| Crystal | Symmetry | System | Method | Remark | Result |
|---|---|---|---|---|---|
| Al (aluminium) | Fm-3m | interstitial hydrogen (Hᵢ) diffusion, no tunneling | r2SCAN + harmonic transition-state theory | this method missed its lab check on activation energies | deuterium-to-hydrogen diffusivity ratio at 100 °C 0.72; deuterium-to-hydrogen diffusivity ratio at 400 °C 0.74; deuterium-to-hydrogen diffusivity ratio at 800 °C 0.73 |
| gas-phase dissociation ZnEt(OiPr) → Zn(OiPr) + C2H5 | - | - | B2GP-PLYP-D3(BJ)//ωB97X-D3(BJ) | not checked against measurements | bond dissociation energy (BDE) at 0 K 2.89 eV |
| Li₂RhGa | F-43m | - | GGA-PBEsol | not checked against measurements | ρλ at constant λ 9.46 ×10⁻¹⁶ Ω m² |
| gaseous COCl2⁺ | - | doublet, cation of: carbonyl chloride | ωB97X-D3(BJ) | - | d(C–O) 1.243 angstrom; C(center)–Cl(ligand) distance 1.650 angstrom; angle Cl-C-Cl 125 deg; θ(Cl–C–O) 117 deg |